Simulation summary

HSE06 on r2SCAN geometries gives an O atom (bonded to 2 Ga and 1 Zn; 2.96 Å from the defect) at interstitial H (charge -1; as H on metal; nearest metals Zn at 1.6 Å, In at 1.8 Å, In at 3.4 Å, In at 3.4 Å and Zn at 3.4 Å) in amorphous InGaZnO4 (cooled at 3 K/ps) (remark: such values missed their lab check; a learned potential made the glass; usually not the lowest form at this charge; includes a lasting rearrangement of the glass) a ¹⁷O quadrupolar coupling constant C_Q of -3.65 MHz.